First-principles data

- AgAuIn4 (space group P-6m2), 3 + 3 superlattice: PET-OMAD-S (machine-learned potential) formation energy from the elements -0.03 eV per atom
- AgNiIn2 (space group P-6m2): DFT-r2SCAN formation energy from the elements 0.06 eV per atom
- V4Pt (space group R-3m): PET-MAD-S 1.6 (machine-learned potential) formation energy from the elements -0.32 eV per atom
- ScCo2Al2 (space group I4/mmm): DFT (LDA) (remark: doubtful: it includes the strain energy of another functional's geometry) formation energy from the elements -0.31 eV per atom
- Zr3Ta3AlIr (space group R3), m/n superlattice, m = 1, n = 1: DFT-HSE06 (remark: doubtful: it includes the strain energy of another functional's geometry) formation energy from the elements -0.34 eV per atom
- Cs2AuCuTeSe (space group C2/m), 2 + 2 superlattice: r2SCAN+D4 formation energy from the elements -0.78 eV per atom
- PdPtZn2O4 (space group R-3m), m/n superlattice, m = 1, n = 1: DFT (LDA) (remark: doubtful: it includes the strain energy of another functional's geometry) formation energy from the elements -1.17 eV per atom
- Ca2Ga4SnGe (space group Cmmm): DFT-PBEsol formation energy from the elements -0.34 eV per atom
- VRu2Zn (space group P4/mmm): DFT-r2SCAN formation energy from the elements -0.30 eV per atom
- NiGe2 (space group Fm-3m): DFT-PBEsol formation energy from the elements -0.23 eV per atom
- HfTiGe (space group P4/mbm), m/n superlattice, m = 1, n = 1: DFT-r2SCAN formation energy from the elements -0.65 eV per atom
- Au3CuIn (space group P3m1): r2SCAN+rVV10 (remark: doubtful: it includes the strain energy of another functional's geometry) formation energy from the elements -0.01 eV per atom
- Ti4IrCu (space group P4/mmm): DFT (LDA) (remark: doubtful: it includes the strain energy of another functional's geometry) formation energy from the elements -0.38 eV per atom
- Ga2Bi2SeS (space group P2/m), m/n superlattice, m = 2, n = 2: r2SCAN+D3(BJ) formation energy from the elements -0.41 eV per atom
- MgTiO3 (space group Cmcm): SCAN (remark: doubtful: it includes the strain energy of another functional's geometry) formation energy from the elements -3.19 eV per atom [experimental value: MgTiO3 (geikielite, R-3): formation enthalpy = -375.8 kcal/mol]
- ordered Ta0.5Nb0.5Ir3 (space group P-6m2), m/n superlattice, m = 1, n = 1: mBEEF formation energy from the elements -0.70 eV per atom